According to r2SCAN, the (0001) surface of Cs$_{2}$TaBr$_{6}$ (P-3m1, No. 164) (6.3 Å film) has a surface energy of 0.05 J/m2.
According to LDA, $\mathrm{Cr_{V}}$ in V$_{2}$Ir$_{9}$Zn (P4/mmm, No. 123) (1 in 8) (remark: doubtful: it includes the strain energy of another functional's geometry) has a substitution energy of 1.10 eV.
At the HSE06 level, the (010) surface of CdSn5Se6 (C2/m) (18.8 Å film) shows an ionization potential of 4.57 eV.
At the r²SCAN+rVV10 level, Ti9GeTe17 (R3m) shows a density of states within about 0.4 eV of the Fermi level of 0.437 states/eV per atom.
According to r²SCAN+D4, Mg2GaHg5Te8 (P1) (close pair) (remark: doubtful) has a net spin moment of the cell of 0.500 μB and a largest spin moment on one atom of 0.067 μB.
At the HSE06 level, the (11-20) surface of MoNiCu (P-6m2, No. 187) (4.1 Å film) shows a calculated band gap of 0.00 eV.
At the LDA level, K$_{2}$PtI$_{4}$ (P4/mmm, No. 123) (remark: doubtful: it includes the strain energy of another functional's geometry) shows a formation energy of -1.16 eV/atom.
According to MEAM (force field), the (110) surface of Co$_{3}$Pt$_{5}$ (P4/mmm, No. 123) (3.8 Å film) has a surface energy of 2.30 J/m2.
At the r2SCAN level, $\mathrm{Os_{Fe}}$ in LiNbFeSn (F-43m, No. 216) (1 in 8) shows a lattice constant a of 6.149 Å, a mean distance from the doped site to its 8 nearest neighbours of 2.721 Å and a change in volume per atom of 1.449 %.
At the r²SCAN+rVV10 level, an atomically thin sheet of Ca$_{2}$MnI$_{6}$ (R-3, No. 148) (2 layers) shows a cleavage energy of 0.19 J/m2.
At the HSEsol level, a neutral N vacancy (site 1 of 3) in Nb5WC3N3 (P3m1) (48-atom cell) shows a density of states within about 0.4 eV of the Fermi level of 0.279 states/eV per atom.
At the HSE06 level, $\mathrm{Y_{La}}$ in CaLaFe$_{2}$O$_{6}$ (Pmn2$_{1}$, No. 31) (1 in 4) (remark: doubtful: the cell isn't fully relaxed) shows a substitution energy of 0.03 eV.
At the r2SCAN level, the (100) surface of HfMn$_{4}$As$_{2}$ (P4$_{2}$/mnm, No. 136) (10.4 Å film) shows a density of states within about 0.2 eV of the Fermi level of 0.742 states/eV per atom, a spin polarisation near the Fermi level of -10.05 % and a largest spin moment on one atom of 3.842 μB.
At the PBEsol level, $\mathrm{La_{i}}$ (q = 0) in LaRuNAs (P4/nmm, No. 129) (32-atom cell) shows a density of states within about 0.4 eV of the Fermi level of 0.337 states/eV per atom.
According to r²SCAN+SOC, Ta$_{3}$W$_{5}$ (Im-3m, No. 229) has a density of states within about 0.4 eV of the Fermi level of 0.537 states/eV per atom.
According to r²SCAN+rVV10, the (101) surface of Co$_{2}$Cu$_{5}$ (I4/mmm, No. 139) (10.0 Å film) (remark: doubtful: it includes the strain energy of another functional's geometry) has a surface energy of 2.35 J/m2.
At the PBEsol+DMFT level, a (110) film of VCoAs (about 8 Å thick (on the ordered crystal's own axes), with Ir for the outermost Co) shows a largest lasting moment of a d shell in the paramagnet of 0.499 μB and a largest instantaneous moment of a d shell of 1.930 μB.
According to mBEEF, the (001) surface of ordered Si$_{0.5}$Sn$_{0.5}$ (Pnnm, No. 58) (10.6 Å film, hydrogen-capped) (remark: doubtful: it includes the strain energy of another functional's geometry) has a surface energy relative to the bulk and H2 molecules of 0.233 J/m².
According to PBEsol, the (010) surface of MgAgInSe3 (Cm) (4.2 Å film) has an electron affinity of 3.98 eV.
According to LDA, the (11-20) surface of BaHfP2 (R-3m) (9.7 Å film) has a work function of 3.56 eV.
At the r2SCAN level, $\mathrm{V_{Ga}}$ (q = 0) (site 3 of 4) in InGa$_{4}$AlSb$_{6}$ (Pm, No. 6) (24-atom cell) shows a mean outward shift of the defect site's first shell of neighbours of -0.180 Å and a largest shift of a host atom of 0.264 Å.
At the TM level, Sc$_{3}$IrO (Cmcm, No. 63) shows a density of states within about 0.4 eV of the Fermi level of 0.749 states/eV per atom.
According to r²SCAN+rVV10, Ti2ZrMoTe8 (P2/m) (remark: not the ground state) has a density of states within about 0.4 eV of the Fermi level of 0.376 states/eV per atom, a spin polarisation near the Fermi level of 22.19 % and a largest spin moment on one atom of 1.891 μB.
According to HSE06, Al6AsP5 (R3) (remark: doubtful) has a refractive index at 193 nm of 2.110.